{"compound": "P21/c ZrO₂ with 6.25% of the cations replaced by Sc, charge-balanced by O vacancies at 1.56% site concentration", "system": "clamped to the polar phase's (111) plane at +2% biaxial strain, in its own lowest orientation, one quasi-random Zr30Sc2O63 cell", "method": "DFT-LDA", "remark": "not checked against measurements", "εr^S (static, mean)": 20.5, "static permittivity normal to the film at fixed strain, with its long axis at about 55° to the film's normal, its twofold axis at about 55° to the film's normal and the normal within its obtuse angle": 21.0, "mean high-frequency relative permittivity": 5.41, "smallest principal static relative permittivity, strain-clamped": 17.8, "intermediate principal static dielectric constant at constant strain": 21.4, "largest principal static dielectric constant at fixed strain": 22.3}
{"compound": "polar o-Hf₀.₅Zr₀.₅O₂ with 12.5% of the cations replaced by Sn", "system": "stress-free, one quasi-random Hf14Zr14Sn4O64 cell", "method": "r²SCAN", "εr^S (static, mean)": 23.8, "ε11^S (static, a = long axis)": 19.3, "ε22^S (static)": 25.2, "polar-axis (c) static dielectric constant, strain-clamped": 27.0}
{"compound": "anatase-phase TiO₂ with 1 Ti replaced by Mg and 2 O replaced by F in a cell of 16 formula units", "system": "lowest arrangement found, stress-free, space group C2, the ideal anatase cell's axes a ≤ b, single domain at 0 K and fixed strain", "method": "DFT-LDA", "remark": "the same calculation in r2SCAN+rVV10 missed its lab check", "mean static dielectric constant ε0": 41.9, "static relative permittivity along the a axis": 50.9, "static εr along b": 50.9, "static dielectric constant along c": 23.9}
{"compound": "polar o-ZrO₂ with 3.12% of the cations replaced by Ti", "system": "stress-free, one quasi-random Zr31TiO64 cell", "method": "r²SCAN", "εr^S (static, mean)": 27.3, "ε11^S (static, a = long axis)": 22.6, "ε22^S (static)": 29.6, "polar-axis (c) static dielectric constant, strain-clamped": 29.6}